{"compound": "reaction Rh(cod)* → Rh* + cod* on Rh(111)", "system": "cod: 1,5-cyclooctadiene", "method": "rev-vdW-DF2", "remark": "a much lower path may exist; DFT didn't follow the whole path", "Rh-C distance in the transition state (breaking bond) [Å]": 2.52, "magnitude of the transition state's imaginary frequency (rigid slab) [cm-1]": 74, "net Bader charge on the adsorbate in the transition state [e]": -0.12, "zero-point correction to the forward barrier [eV]": -0.09}